Calculations on SrAg6Al6 in Immm with r²SCAN yield an average volume per atom of 18 Å^3/atom.
Calculations on C11H15N5S in P-1 with r²SCAN+rVV10 yield an average volume per atom of 9 Å^3/atom.
Calculations on NbFe9Al2 in P4/mmm, No. 123 with r²SCAN yield an average volume per atom of 12 Å^3/atom.
Calculations on C2HCsN8 in Pc, No. 7 with r²SCAN+rVV10 yield an average volume per atom of 13 Å^3/atom.
With r²SCAN+rVV10, we obtain for CsLaHgTe3 in Cmcm an average volume per atom of 39 Å^3/atom.
Calculations on Nb6Mo5Ir in Immm, No. 71 with r²SCAN yield an average volume per atom of 17 Å^3/atom.
With r²SCAN+U, we obtain for NaNpTaO6 in P-31c, No. 163 an average volume per atom of 14 Å^3/atom.
Calculations on PtInBi in F-43m with r²SCAN yield an average volume per atom of 24 Å^3/atom.
Calculations on Cs2PaI5Cl in I4mm with r²SCAN+rVV10 yield an average volume per atom of 45 Å^3/atom.
With r²SCAN+U+rVV10, we obtain for K2AgNiBr6 in I4/m, No. 87 an average volume per atom of 28 Å^3/atom.
With r²SCAN, we obtain for Y3Co4Ge4 in I-43m, No. 217 an average volume per atom of 17 Å^3/atom.
With r²SCAN, we obtain for Ca3SnS4 in P4/mmm, No. 123 an average volume per atom of 24 Å^3/atom.
Calculations on Zr9W4Ni in P63/mmc, No. 194 with r²SCAN yield an average volume per atom of 20 Å^3/atom.
With r²SCAN+rVV10, we obtain for C12H9BBr6MoN4O2 in P-1 an average volume per atom of 15 Å^3/atom.
Calculations on Ti2GeC in R-3m with r²SCAN yield an average volume per atom of 13 Å^3/atom.
Calculations on SrPd6Cu6 in Immm, No. 71 with r²SCAN yield an average volume per atom of 15 Å^3/atom.